monoclinic ZrO2 [P21/c], Si on Zr's site next to Y on Zr's site, charge 0, spin 1/2, about C1 symmetry, nucleus: Zr with 7 O at 2.05 to 2.31 Å, 2.12 Å from the atom with the most spin by PBEsol on HSE06 geometries (remark: a lower, rearranged state exists) -> quadrupolar coupling constant of ⁹¹Zr -27.2 MHz, Voronoi spin population of the atom -0.010 electrons
HfO4Zr [Pc], N-Al pair (N_{O}–Al_{Hf}), polar orthorhombic phase, Hf and Zr in alternate (001) planes, charge +1, spin 1/2, on the O site with 2 Hf and 1 Zr at a mean 2.11 Å, about C1 symmetry, nucleus: Zr with 7 O at 2.04 to 2.30 Å, 3.08 Å from the atom with the most spin by hybrid DFT (HSE06) -> quadrupolar coupling constant of ⁹¹Zr -41.7 MHz, η_EFG 0.39, Voronoi spin population of the atom 0.009 electrons, integrated s spin density inside the atomic PAW sphere 0.003 electrons, atomic p spin population ρp (PAW sphere) 0.001 electrons, atomic d spin population ρd (PAW sphere) 0.005 electrons